Calculated properties

At the RPBE//r2SCAN+rVV10 level, the reaction Hf(hfac)* + Hhfac(g) → Hf(hfac)2* + H* (on O) at a top Hf atom (originally bonded to 6 O) on m-HfO2(-111), clean surface (A = 1.31 nm² per surface cell) (remark: not checked against measurements; a state may be metastable) shows a ligand-uptake reaction energy of -0.17 eV.

At the r2SCAN+rVV10 level, InCl3 adsorbed on bare NiAl(110) (coverage 1.08 per nm², intact) shows a shortest bond from adsorbate In to surface Ni of 2.45 angstrom, a shortest bond from adsorbate Cl to surface Al of 2.32 angstrom and a largest change in d(In–Cl) from the free to the adsorbed molecule of 0.339 angstrom.

According to r2SCAN+rVV10, the reaction N-H* + Ru(cymene)(chd) → N-Ru(chd)(cymene·H)* (Ru(cymene)(chd) = (1,3-cyclohexadiene)(p-cymene)ruthenium) on AlN(0001) slab in which three of every four top aluminum atoms carry NH2 and the fourth carries NH3 (slab cell with a surface area of 1.00 nm²) (remark: the path runs on past a lower product; the polar slab has an unscreened field) has a H–C bond length of the newly formed bond in the product of 1.10 angstrom and a Ru–N bond length of the newly formed bond in the product of 2.02 angstrom.

At the PBEsol on HSE06 geometries level, Pt_{i} in β-Si3N4 (charge +1, spin 1/2, about Ci symmetry, nucleus: Si with 4 N at 1.71 to 1.77 Å, 2.84 Å from the atom with the most spin, mean of 2 alike) (remark: the isotropic part lacks core polarization) shows an isotropic hyperfine constant a(²⁹Si) of -1.22 MHz and a ²⁹Si anisotropic HFCC A_aniso (A∥ = A_iso + 2A_aniso) of -0.53 MHz.

At the r2SCAN+rVV10//PBE0-D3(BJ) level, the gas-phase reaction Sc(MeCp)3 → Sc(cyclo[C(CH2)CHCHCHCH])(MeCp) + cyclo[C(CH3)CHCH2CHCH] (remark: the same calculation in ωB97M-V missed its lab check on main-group barriers; the saddle lies below the separated products; a bond opens before this saddle, over an unknown barrier) shows an activation enthalpy of an individual reaction step at 298 K of 150.7 kJ/mol.

At the DFT (PBEsol) level, cerium-doped ZrO2, monoclinic P21/c polymorph, 6.25% cation-site doping (in-plane lattice fixed to the polar phase's (001) plane at -3% biaxial strain, most stable orientation of this phase, one Zr30Ce2O64 special quasirandom structure) (remark: not checked against measurements; the monoclinic phase is strongly distorted) shows a relative energy (polar Pca2_1 film = 0) of -25.0 meV per formula unit.

According to r2SCAN+rVV10, the reaction AsH3(g) → AsH2* + H* (dissociative adsorption) at two neighbouring rebonded atoms at a step's foot (bare Si and bare Si) on clean Si(001)-(2×1) surface with rebonded SB step edges (lateral cell area of 4.73 nm²) (remark: the steps were kept buckled, though a level form with spins is lower in some methods) has a transition-state interatomic distance of the As–Si bond made in the reaction of 2.94 angstrom, a transition-state interatomic distance of the H–Si bond made in the reaction of 1.97 angstrom, a d(As–H) at the TS (bond cleaved) of 1.71 angstrom and a lower bound on the imaginary frequency of the transition state of 442 cm^-1.

At the HSE06 on r2SCAN geometries level, a Zn atom (bonded to 4 O; 3.55 Å from the defect) at interstitial H (charge -1; as H on metal; nearest metals Ga at 1.6 Å, In at 2.2 Å, Zn at 2.5 Å, In at 3.4 Å and Ga at 3.5 Å) in amorphous In-Ga-Zn oxide (In:Ga:Zn = 1:1:4) (remark: such values missed their lab check; a learned potential made the glass; usually not the lowest form at this charge; includes a lasting rearrangement of the glass) shows an electric quadrupole interaction constant C_Q(⁶⁷Zn) of 9.8 MHz.